Calculated properties

With r2SCAN, we obtain for an O atom (bonded to 1 In, 1 Ga and 1 Zn; to 1 In, 1 Ga and 2 Zn without the defect; 1.59 Å from the defect) at interstitial H (charge -1; as a hydroxyl; nearest metals Zn at 2.4 Å, Zn at 2.5 Å, Zn at 2.7 Å, In at 3.2 Å and Ga at 3.3 Å) in low-density non-crystalline InGaZnO₄ (mass density 5.53 g/cm³) (remark: such values missed their lab check; a learned potential made the glass; it may ionize in a larger cell; metals trap two of the electrons, and in HSE06 such forms are almost never as stable as charge +1; includes a lasting rearrangement of the glass) a quadrupole coupling C_Q of ¹⁷O of -2.59 MHz and a field-gradient asymmetry η of 0.83.